{"formula": "P21/m MoTe2(001) on Pm-3m SrTiO3(110)", "xc": "r2SCAN+rVV10", "remark": "this method failed a lab check: work of separation", "work of separation [J m⁻²]": 0.315}
{"formula": "VB(111) (Cmcm)/Ba4As2O(001) (I4/mmm)", "xc": "r2SCAN+rVV10", "remark": "this method failed a lab check: work of separation", "work of separation [J m⁻²]": 1.05}
{"formula": "GaN(11-20) (P6_3mc)/ZnS(100) (F-43m)", "xc": "r2SCAN+rVV10", "work of separation [J m⁻²]": 1.58, "shortest film–substrate distance [angstrom]": 1.93, "interface dipole barrier [eV]": 0.610}
{"formula": "ZrAl3(001) (I4/mmm)/LaZn(110) (Pm-3m)", "xc": "r2SCAN+rVV10", "work of separation [J m⁻²]": 2.29, "shortest film–substrate distance [angstrom]": 2.58, "CPD [eV]": 1.13}
{"formula": "Cmcm NiB(111) on Pm-3m ScPd3(100)", "xc": "r2SCAN+rVV10", "work of separation [J m⁻²]": 3.57, "shortest film–substrate distance [angstrom]": 2.06, "CPD [eV]": 1.20}
{"formula": "ZnS(110) (F-43m)/LiZnN(110) (F-43m)", "xc": "r2SCAN+rVV10", "work of separation [J m⁻²]": 0.850, "shortest film–substrate distance [angstrom]": 1.97, "interface dipole barrier [eV]": 0.508}
{"formula": "Ni3Ge(111) (Pm-3m)/Ni(111) (Fm-3m)", "xc": "r2SCAN+rVV10", "work of separation [J m⁻²]": 4.45, "shortest film–substrate distance [angstrom]": 2.47, "CPD [eV]": 0.121}
{"formula": "Na(110) (Im-3m)/TaB2(10-11) (P6/mmm)", "xc": "r2SCAN+rVV10", "work of separation [J m⁻²]": 1.20, "shortest film–substrate distance [angstrom]": 2.65, "CPD [eV]": -1.66}
{"formula": "R-3m Sb(01-15) on I4/mmm Pt2Si(100)", "xc": "r2SCAN+rVV10", "work of separation [J m⁻²]": 1.42, "shortest film–substrate distance [angstrom]": 2.63, "CPD [eV]": -1.20}
{"formula": "K2Te(111) (Fm-3m)/CaSO4(010) (Cmcm)", "xc": "r2SCAN+rVV10", "work of separation [J m⁻²]": 0.249, "shortest film–substrate distance [angstrom]": 2.58, "interface dipole barrier [eV]": -0.572}
{"formula": "InGaO3(10-12) (P6_3/mmc)/GaN(110) (F-43m)", "xc": "r2SCAN+rVV10", "work of separation [J m⁻²]": 2.44, "shortest film–substrate distance [angstrom]": 1.86, "interface dipole barrier [eV]": 1.50}
{"formula": "Pa-3 PtP2(110) on I-42d CuInS2(110)", "xc": "r2SCAN+rVV10", "work of separation [J m⁻²]": 1.46, "shortest film–substrate distance [angstrom]": 2.25, "interface dipole barrier [eV]": -0.0221}